## AlH(N(CH3)2)2 adsorbed on Al-terminated θ-CuAl2(001)
rev-vdW-DF2 results
remark: this method missed its lab check
adsorption energy E_ads (negative = bound): -2.67 eV
formation energy referenced to solid Al and gas-phase CH4, NH3 and H2: 0.99 eV

## CH3F on amorphous HfO2 with 6.7 OH/nm², intact molecule, surface coverage 0.84 nm^-2
r²SCAN+rVV10 results
remark: not checked against measurements; one small patch, and a learned potential made the glass
adsorption energy (negative if bound): -0.64 eV

## CH2CHCHCO on Rh(111)
r²SCAN+rVV10//rev-vdW-DF2 results
remark: the same calculation in rev-vdW-DF2 missed its lab check; the slab's lower magnetic state isn't used
adsorption energy E_ads (negative = bound): -3.48 eV
formation energy referenced to gas-phase CH4, H2O and H2: 3.70 eV

## InMe3 adsorbed on Si0.5Ge0.5(100), with OH on each dimer's Si and H on its Ge, on alternate sides of the row, intact molecule, surface coverage 0.82 nm^-2
ωB97M-V//r²SCAN+rVV10 results
remark: not checked against measurements; one random arrangement of the alloy; at best metastable, as a reacted form is lower in r2SCAN+rVV10
adsorption energy (negative if bound): -1.08 eV

## (CH3)3SiCl adsorbed on the clean RuO2(110) surface, intact molecule, surface coverage 0.85 nm^-2
r²SCAN+rVV10 results
remark: this method missed its lab check; the slab's magnetism is unchecked; the slab's magnetism is probably much exaggerated; at best metastable, as a reacted form is lower in r2SCAN+rVV10
adsorption energy (negative if bound): -1.44 eV

## Mo((CH3)3CN)2(N(CH3)2)2 adsorbed on Si-terminated Mo5Si3(110)
rev-vdW-DF2 results
remark: this method missed its lab check; some starts fell apart, so it may be short-lived
adsorption energy E_ads (negative = bound): -2.28 eV
formation energy referenced to solid Mo and gas-phase CH4, NH3 and H2: 8.24 eV

## NH3 adsorbed on bare Co(0001), coverage 1.19 per nm², intact
r²SCAN+rVV10 results
remark: this method missed its lab check
adsorption energy (negative if bound): -0.98 eV

## SiH3Cl adsorbed on Si-terminated tetragonal MoSi2(112) precovered with 12.1 O per nm², 1.24 nm² cell
optB88-vdW//rev-vdW-DF2 results
remark: the same calculation in rev-vdW-DF2 missed its lab check on clean surfaces; the surface itself rearranges; the layer has a lower arrangement that the search missed; may include a further rebuilding of the surface
adsorption energy E_ads (negative = bound): -0.66 eV

## HfCl4 adsorbed on the clean, buckled-dimer Ge(100)-p(2×2) surface, intact molecule, surface coverage 0.78 nm^-2
RPA@PBEsol//r²SCAN+rVV10 results
remark: not checked against measurements
adsorption energy (negative if bound): -1.05 eV

## AlMe2(OiPr) adsorbed on TiN(111), with a full layer of O in the places of the next N, and H on one O in three, intact molecule, surface coverage 1.08 nm^-2
r²SCAN+rVV10 results
remark: not checked against measurements; an idealized termination; counts from the monomer, though the vapour can be largely dimers; at best metastable, as a reacted form is lower in r2SCAN+rVV10
adsorption energy (negative if bound): -0.71 eV

## PhEt adsorbed on Ru(0001), PhEt: ethylbenzene
optB88-vdW//rev-vdW-DF2 results
remark: the same calculation in rev-vdW-DF2 missed its lab check
adsorption energy E_ads (negative = bound): -2.38 eV
reaction energy of formation from gaseous CH4 and gaseous H2: 5.03 eV

## CHF3 on NH2/H-terminated Si(100)-(2×1), one of each per dimer, with the NH2 groups all on one side of the dimer row, intact molecule, surface coverage 0.85 nm^-2
HSE06-D3//r²SCAN+rVV10 results
remark: not checked against measurements
adsorption energy (negative if bound): -0.25 eV